Computed values

Compound; System; Theory; Remark; Surface-normal component of the infrared intensity per cell [km/mol]
H-terminated Si(100)-(2×1) (one H per dimer atom); "band of the rock of CH2 bonded to C and Si (mixed with the rock of CH2 bonded to two C; one mode per cell) at the reacting site after the step Si-H* + Si(nPr)Cl3 → Si-Si(nPr)Cl2* + HCl, cell area 1.2 nm²"; rev-vdW-DF2; "not checked against measurements; the product may have lower forms"; 11